Calculated properties

monoclinic TaNbAsP [Cm] | r2SCANh (remark: doubtful: it includes the strain energy of another functional's geometry) | TaNbP2–TaNbAs2 mixing energy (Cm endmembers as reference) 9.127 meV per atom